DFT results

With r²SCAN, we obtain for an O atom (bonded to 2 Ga and 1 Zn; 2.42 Å from the defect) at interstitial H (charge -1; as H on metal; nearest metals Ga at 1.6 Å, Ga at 1.9 Å, Ga at 2.6 Å, Zn at 2.7 Å and Zn at 3.2 Å) in amorphous Ga-Zn oxide (Ga:Zn = 2:1) (remark: not checked against measurements; a learned potential made the glass; usually not the lowest form at this charge; without the cell's charged background, about 0.2 eV higher per unit of positive charge; with the core hole its sign may differ) an initial-state O 1s core-level shift (CLS) from the mean O binding energy in the defect-free film of -0.37 eV and an O 1s binding energy shift in the initial-state approximation, relative to the same atom without the defect of -0.29 eV.
Calculations on an O atom (bonded to 1 Ga and 2 Zn; 2.66 Å from the defect) at an O vacancy (charge +2; the missing O was bonded to 1 In and 3 Zn; nearest metals In at 2.0 Å, Zn at 2.0 Å, Zn at 2.3 Å, Zn at 3.1 Å and Zn at 3.2 Å) in amorphous InGaZnO4 of low density (4.75 g/cm³) with r²SCAN (remark: not checked against measurements; a learned potential made the glass; without the cell's charged background, about 0.2 eV higher per unit of positive charge; with the core hole its sign may differ) yield an initial-state O 1s core-level shift (CLS) from the mean O binding energy in the defect-free film of 0.11 eV and an O 1s binding energy shift in the initial-state approximation, relative to the same atom without the defect of 0.34 eV.